1. Ba4Ti3SnS12 in I4mm: r2SCAN (remark: doubtful: the cell and its end members may not have kept one structure) ΔE_mix vs. P4mm BaTiS3 and P4mm BaSnS3 27.61 meV atom⁻¹